Ru(0001)/a-SiO2/Ru(0001) (+1.1 O/nm²), Ru atom (bonded to 1 Si at 2.50 Å and 11 Ru at 2.61 to 2.76 Å; bonded to the added Si; 2.1 Å into the electrode from the electrode's outer plane) at Si on Ru's site (in the electrode's outer plane) in a stack
functional: PBEsol ΔSCF on r2SCAN geometries
remark: atoms' shifts narrowly missed their lab check; one small model of the interface
E_B^F(Ru 3d, solid) − E_B^V(Ru 3d, RuO4 gas): -14.71 eV
shift in the ruthenium 3d binding energy from its average in the interior of the electrode in the structure without the defect: -0.13 eV
initial-state Ru 3d CLS vs. the mean electrode-interior line without the defect: -0.08 eV
final-state contribution to the Ru 3d core-level shift relative to the mean line inside the electrode without the defect: -0.05 eV